DFT results

amorphous Ga-Zn oxide (Ga:Zn = 1:1), 36 Ga atoms, defect-free, quenched sample 4
functional: r2SCAN meta-GGA
remark: such values missed their lab check; a learned potential made the glass
mean absolute ⁷¹Ga NQCC (C_Q) over all Ga nuclei: 15.8 MHz
magnitude of the ⁷¹Ga quadrupole coupling constant C_Q averaged over the 28 atoms with 4 O nearest neighbors: 16.2 MHz
magnitude of the ⁷¹Ga quadrupole coupling constant C_Q averaged over the 8 atoms with 5 O nearest neighbors: 14.5 MHz

amorphous indium gallium zinc oxide with an atomic ratio of In:Ga:Zn = 1:1:2, 18 Ga atoms, defect-free, melt-quenched sample 7
functional: HSE06 on r²SCAN geometries
remark: such values missed their lab check; a learned potential made the glass
mean absolute ⁷¹Ga NQCC (C_Q) over all Ga nuclei: 16.5 MHz
magnitude of the ⁷¹Ga quadrupole coupling constant C_Q averaged over the 17 atoms with 4 O nearest neighbors: 16.2 MHz

amorphous Ga-Zn oxide (Ga:Zn = 1:5), 12 Ga atoms, defect-free, quenched sample 5
functional: r2SCAN meta-GGA
remark: such values missed their lab check; a learned potential made the glass
mean absolute ⁷¹Ga NQCC (C_Q) over all Ga nuclei: 13.7 MHz

amorphous indium gallium zinc oxide with an atomic ratio of In:Ga:Zn = 5:1:6, 6 Ga atoms, defect-free, melt-quenched sample 5
functional: HSE06 on r²SCAN geometries
remark: such values missed their lab check; a learned potential made the glass
mean absolute ⁷¹Ga NQCC (C_Q) over all Ga nuclei: 15.6 MHz
magnitude of the ⁷¹Ga quadrupole coupling constant C_Q averaged over the 5 atoms with 4 O nearest neighbors: 16.1 MHz